Simulation summary

barium pentatitanate (No. 14); DFT-r2SCAN; r2SCAN electronic dielectric constant: 5.38
HfBe2 (P6/mmm), (10-12) surface; DFT-r2SCAN; work function Φ: 3.95 eV
Ca<sub>7</sub>PdSn<sub>16</sub>O<sub>32</sub> (No. 8); DFT-r2SCAN (remark: the magnetic order is undecided); largest atomic magnetic moment: 1.20 Bohr magnetons; magnetisation μ<sub>0M</sub>: 0.03 T; energetic preference for ferromagnetism over the lowest-lying alternative ordering: 0.0 meV per magnetic atom
AuZnAl (Fddd), (111) surface; DFT-r2SCAN; work function Φ: 4.33 eV
TmPdSn (No. 189), H interstitial (H<sub>i</sub>); DFT-r2SCAN (remark: 4f moments left out); E<sub>bind</sub> (single H interstitial): 0.60 eV; volume change on inserting one H atom: 1.8 Å^3; net cell magnetic moment change ΔM for one added H atom: 0.00 Bohr magnetons
rock-salt ZrN (Fm-3m), (100) surface, slab: large; DFT-r2SCAN; energy of adsorption of CO (r²SCAN meta-GGA): -1.093 eV
Sc3RhSi3 (Pnma); DFT-r2SCAN (remark: the magnetic order is undecided); largest atomic magnetic moment: 0.06 Bohr magnetons; magnetisation μ<sub>0M</sub>: 0.02 T; Fermi-level spin polarization magnitude: 18 %
Er2CuAl (P4/mmm), (110) surface; r2SCAN+rVV10; work function Φ: 3.63 eV